Relaxed structures from a DFT study of the gas-phase protolysis ScHCl2 + H2 → ScH2Cl + HCl

They can include metastable forms and fragments. Learned potentials proposed many of the starting structures.

The products' complex (2 Cl, 3 H and 1 Sc atoms, singlet), relaxed in ωB97X-D3(BJ):
6
pbc="F F F"
Sc -0.549 0.545 -0.01
Cl 0.558 -1.77 -0.702
Cl 1.355 0.842 1.315
H -2.112 0.157 0.805
H -0.699 1.511 -1.527
H 1.446 -1.285 0.119
